Simulation summary

PBEsol gives diffusion of the interstitial Cu along the Σ9 (221)[1-10] symmetric tilt grain boundary in rock-salt TiN (remark: not checked against measurements) an E_seg relative to the same defect in bulk TiN (negative = bound) of -6.48 eV.